DFT results

molybdenum [Im-3m], interstitial N paired with Cl substituting for Mo, 108-site supercell, pair distance 2.78 Å, no shared host neighbors, N coordinated to 5 Mo by r2SCAN (remark: not checked against measurements; the interaction reaches far, so further shells and periodic images may matter) -> binding energy (positive for attraction) 0.877 eV
Ir [Fm-3m], O-S pair (O off-centre on a vacant Ir site and S off-centre on a vacant Ir site), 108-site supercell, 2.11 Å apart, on lattice sites 2.72 Å apart, sharing no host neighbours, O beside 2 Ir, S beside 4 Ir by PBEsol on rescaled r²SCAN geometries (remark: the same calculation in r2SCAN missed its lab check on indium's pairs in Cu and Ag; may include binding to the vacancies beside the guests) -> binding energy (positive for attraction) 0.935 eV
single Se atom on free-standing graphene with a divacancy whose 4 edge carbons are substituted by O by rev-vdW-DF2 on r²SCAN+rVV10 geometries (remark: barely checked against measurements) -> adsorption energy at the most favorable site (isolated-atom reference, positive if exothermic) 1.49 eV
single Cs atom on free-standing monolayer 1H-MoSe2 with a V_MoSe6 vacancy complex (one Mo and its six Se neighbours missing) by RPBE on r²SCAN+rVV10 geometries (remark: the same calculation in r2SCAN+rVV10 missed its lab check; the empty opening is metastable) -> binding energy at the most stable site, relative to the free atom (positive = bound) 3.10 eV, E_TS (through-sheet penetration, free atom = 0) -1.59 eV, energy relative to an adatom on the pristine sheet at its deepest site -2.10 eV, transition-state energy for passing through the sheet, relative to an adatom on the pristine sheet -0.59 eV
copper [Fm-3m], substitutional Co-P pair (both on Cu sites), periodic simulation cell of 108 sites by RPBE on rescaled r²SCAN geometries (remark: the same calculation in r2SCAN missed its lab check on indium's pairs in Cu and Ag) -> E_b of the most stable configuration found (E_b > 0 for attraction) 0.166 eV
one Cd atom on free-standing monolayer 1T-ZrS2 with one S vacancy in the upper face by rev-vdW-DF2 on r²SCAN+rVV10 geometries (remark: the same calculation in r2SCAN+rVV10 missed its lab check) -> binding energy at the most stable site, relative to the free atom (positive = bound) 0.90 eV, E_TS (through-sheet penetration, free atom = 0) 2.25 eV, energy relative to an adatom on the pristine sheet at its deepest site -0.72 eV, transition-state energy for passing through the sheet, relative to an adatom on the pristine sheet 2.43 eV
single C atom on pristine freestanding graphene by rev-vdW-DF2 on r²SCAN+rVV10 geometries (remark: barely checked against measurements) -> adsorption energy at the most favorable site (isolated-atom reference, positive if exothermic) 1.34 eV
NiSi [Pnma], As-H pair (As on Si's site and interstitial H), MnP type structure, 96-site supercell, 2.20 Å apart, sharing 3 host neighbours, H beside 3 Ni and 1 Si by PBEsol on rescaled r²SCAN geometries (remark: not checked against measurements) -> binding energy (positive for attraction) -0.211 eV
ruthenium metal [P63/mmc], pair of boron and nitrogen interstitials, periodic simulation cell of 96 sites by r2SCAN (remark: not checked against measurements; may not be converged with the cell's size; may not be converged with the k-mesh) -> E_b of the most stable configuration found (E_b > 0 for attraction) 0.029 eV
one Re adatom on free-standing monolayer 1H-MoS2 with three vacant S columns around one ring by r²SCAN+rVV10 (remark: this method missed its lab check; a lower state that displaces an atom of the sheet isn't counted) -> binding energy at the most stable site, relative to the free atom (positive = bound) 6.59 eV, lowest-energy-site energy with respect to bulk rhenium 1.37 eV, energy relative to an adatom on the pristine sheet at its deepest site -4.90 eV
one Br atom on free-standing single-layer 1H-MoS2 with an opposite-face S divacancy of minimal separation by HSE06-D3(BJ) on r²SCAN+rVV10 geometries (remark: barely checked against measurements) -> adsorption energy at the most favorable site (isolated-atom reference, positive if exothermic) 3.70 eV, energy relative to ½ Br2, at its deepest site -2.55 eV, deepest-site energy referenced to an adatom on the defect-free sheet -2.97 eV
metallic rhodium [Fm-3m], interstitial C paired with Ti substituting for Rh, separated by 2.19 Å, 4 host atoms adjacent to both, 5 Rh around C, 108-site supercell by PBEsol on rescaled r²SCAN geometries (remark: not checked against measurements) -> binding energy (positive for attraction) -0.038 eV